DFT results

PET-OMAD-S (machine-learned potential) gives Sc5SiS4 in #87 (remark: without LO-TO splitting) an ω_max(Γ) of 392 1/cm. PET-OMAD-S (machine-learned potential) predicts that Cu2C3S3 in #2 (remark: without LO-TO splitting) has an ω_max(Γ) of 1481 1/cm. DFT (PBEsol) gives Ga2BP2As in #119 (remark: without LO-TO splitting) an ω_max(Γ) of 635 1/cm. DFT (PBEsol) gives Sc5Sb4S in #87 (remark: without LO-TO splitting) an ω_max(Γ) of 259 1/cm. SevenNet-0 (machine-learned potential) gives Hf3Rh2CoAl3 in #189 (remark: doubtful: it relaxed to a cell whose proportions differ from the given one's by over 8%; without LO-TO splitting) an ω_max(Γ) of 269 1/cm. MACE-MPA-0 (machine-learned potential) predicts that Pt2Ni2GeSi in P4mm (remark: without LO-TO splitting) has an ω_max(Γ) of 397 1/cm. DFT (PBEsol) gives UIr3B2 in #191 (ε_[0001] = +1.5%, uniaxial) (remark: without LO-TO splitting) an ω_max(Γ) of 655 1/cm. rVV10 predicts that C7H10N2O2 in P-1 (at 2 GPa) (remark: without LO-TO splitting) has an ω_max(Γ) of 3133 1/cm. HSE06 hybrid DFT predicts that FeGa2Al6 in #189 (remark: without LO-TO splitting) has an ω_max(Γ) of 324 1/cm. DFT (PBEsol) predicts that MgZn2O3 in P3m1 (remark: without LO-TO splitting) has an ω_max(Γ) of 609 1/cm. PET-OMat-S (machine-learned potential) gives TiCu6Al in #25 (remark: without LO-TO splitting) an ω_max(Γ) of 284 1/cm. MACE-MPA-0 (machine-learned potential) gives Fe2Rh5Si in #55 (remark: without LO-TO splitting) an ω_max(Γ) of 341 1/cm. DFT (PBEsol) predicts that IrCu11 in #12 (remark: without LO-TO splitting) has an ω_max(Γ) of 261 1/cm. DFT-LDA predicts that Pb2ZnO3 in #164 (remark: without LO-TO splitting) has an ω_max(Γ) of 426 1/cm. SevenNet-0 (machine-learned potential) gives Ba2Cu2Cd2S5 in C2/m (remark: without LO-TO splitting) an ω_max(Γ) of 247 1/cm. PET-OMat-S (machine-learned potential) gives Cs3WO8 in #121 (remark: without LO-TO splitting) an ω_max(Γ) of 754 1/cm. DFT-LDA predicts that δ-TiH2 in #225 (uniaxially strained by +2% along [110], zero transverse strain) (remark: doubtful: the cells may differ in a second way, such as a distortion that only some of them made, so their differences needn't come from the stated change; without LO-TO splitting) has an ω_max(Γ) of 1338 1/cm. PET-OMAD-S (machine-learned potential) gives MgAuSb in #216 ((001) plane strained biaxially by +1%) (remark: without LO-TO splitting) an ω_max(Γ) of 202 1/cm. MACE-MPA-0 (machine-learned potential) gives Ni5Cu4In2Sb in P3m1 (remark: without LO-TO splitting) an ω_max(Γ) of 209 1/cm. PET-OMat-S (machine-learned potential) gives Nb4Mo2C3 in P3m1 (remark: without LO-TO splitting) an ω_max(Γ) of 628 1/cm. PET-OMat-S (machine-learned potential) predicts that Ta5Cr4Co in #123 (remark: without LO-TO splitting) has an ω_max(Γ) of 282 1/cm. SevenNet-0 (machine-learned potential) gives TaW2Pb in Ama2 (remark: doubtful: it relaxed to a cell whose proportions differ from the given one's by over 8%; without LO-TO splitting) an ω_max(Γ) of 179 1/cm. MACE-MPA-0 (machine-learned potential) gives Cu2SiS4 in #121 (remark: doubtful: it relaxed to a cell whose proportions differ from the given one's by over 8%; without LO-TO splitting) an ω_max(Γ) of 449 1/cm. MACE-MPA-0 (machine-learned potential) gives FeCo3Ni3 in R3m (remark: without LO-TO splitting) an ω_max(Γ) of 260 1/cm. MACE-MPA-0 (machine-learned potential) gives MoRhCo in #11 (remark: without LO-TO splitting) an ω_max(Γ) of 207 1/cm. PET-MAD-S 1.6 (machine-learned potential) gives Hg2BeSTe2 in I-4m2 (remark: without LO-TO splitting) an ω_max(Γ) of 439 1/cm. DFT (PBEsol) predicts that PbGeO4 in #65 (remark: without LO-TO splitting) has an ω_max(Γ) of 705 1/cm. PET-OMat-S (machine-learned potential) predicts that NaAlTe2 in I-42d (remark: doubtful: it relaxed to a cell whose proportions differ from the given one's by over 8%; without LO-TO splitting) has an ω_max(Γ) of 317 1/cm. PET-MAD-S 1.6 (machine-learned potential) gives CaIrIn2 in #63 (remark: without LO-TO splitting) an ω_max(Γ) of 192 1/cm. DFT (PBEsol) predicts that Nb5Pd2 in #139 (remark: without LO-TO splitting) has an ω_max(Γ) of 243 1/cm. PET-OMat-S (machine-learned potential) gives MgIrSn2 in Cmcm (remark: without LO-TO splitting) an ω_max(Γ) of 217 1/cm. PET-OMat-S (machine-learned potential) predicts that Nb5TaC3N3 in #156 (remark: without LO-TO splitting) has an ω_max(Γ) of 659 1/cm.